Calculated properties

r2SCAN+U shifted to the HSE06 gap predicts that LiMo2O4 [C2/c] has a n_b(589 nm) of 2.02, a refractive index at 589 nm nearly normal to the ab plane of 2.09 and an index of refraction at 589 nm along a principal axis tilted 7° from a of 2.52.

r2SCAN+U shifted to the HSE06 gap predicts that AgV₂O₁₀P₂ [P2₁/c] has a refractive index at 23° from [001] at a wavelength of 589 nm of 2.10, an index of refraction at 589 nm along a principal axis tilted 25° from a of 2.15 and a n_b(589 nm) of 2.36.

r2SCAN+rVV10 shifted to the HSE06 gap predicts that Cd(SH)Br [P63mc] has an ordinary index n_o at 589 nm (E ⊥ c) of 2.12 and a refractive index for 589 nm light polarised parallel to the c-axis of 2.05.

r2SCAN shifted to the HSE06 gap predicts that Cu₃PSe₃S [Cm] has an index of refraction at 589 nm along a principal axis tilted 15° from a of 3.33, a n_b(589 nm) of 3.51 and a refractive index at 21° from [001] at a wavelength of 589 nm of 4.00.

r2SCAN shifted to the HSE06 gap gives Cd₃Se₃O₁₀ [P2₁] a refractive index along a* (λ = 589 nm) of 1.84, a refractive index for 589 nm light polarised parallel to the c-axis of 1.92 and a n_b(589 nm) of 1.93.

r2SCAN+rVV10 shifted to the HSE06 gap gives Ga₂Rb₂Se₃ [C2/m] a refractive index for 589 nm light polarised parallel to the a-axis of 2.52, a n_b(589 nm) of 2.52 and a refractive index at 589 nm normal to the ab plane of 2.71.

r2SCAN shifted to the HSE06 gap predicts that NpBa₂K₂O₆ [C2/m] has a refractive index at 589 nm normal to the ab plane of 1.73, a refractive index for 589 nm light polarised parallel to the a-axis of 1.81 and a n_b(589 nm) of 1.84.

r2SCAN+rVV10 shifted to the HSE06 gap gives ULiI₆ [C2] a n_b(589 nm) of 2.69, an index of refraction at 589 nm along a principal axis tilted 8° from a of 2.75 and a refractive index at 589 nm nearly normal to the ab plane of 2.95.

r2SCAN+rVV10 shifted to the HSE06 gap gives AgLaSrTe₃ [P2₁/m] a refractive index at 8° from [001] at a wavelength of 589 nm of 3.10, a refractive index at 589 nm for light polarized almost perpendicular to the bc plane of 3.12 and a n_b(589 nm) of 3.17.

r2SCAN+rVV10 shifted to the HSE06 gap predicts that LiBr·H₂O [Pmma] has a refractive index for 589 nm light polarised parallel to the a-axis of 1.67, a n_b(589 nm) of 1.73 and a refractive index for 589 nm light polarised parallel to the c-axis of 1.75.

r2SCAN shifted to the HSE06 gap predicts that Ta₄Ca₅O₁₅ [P-3c1] has an ordinary index n_o at 589 nm (E ⊥ c) of 2.09 and a refractive index for 589 nm light polarised parallel to the c-axis of 2.02.

r2SCAN+U shifted to the HSE06 gap gives K2Fe(PO4)2 [P-3] an ordinary index n_o at 589 nm (E ⊥ c) of 1.70 and a refractive index for 589 nm light polarised parallel to the c-axis of 2.41.